Q: What does PET-OMat-S (machine-learned potential) give for SrZn₂P₂ (P-3m1, No. 164)?
A: The direction-averaged lattice contribution to the thermal conductivity at 300 K is 6.171 W/m·K, the phonon thermal conductivity perpendicular to the c-axis at 300 K is 6.692 W/m·K, the lattice thermal conductivity in the c direction at 300 K is 5.130 W/m·K and the mean κ_lat of the monoisotopic crystal at T = 300 K is 6.425 W/m·K.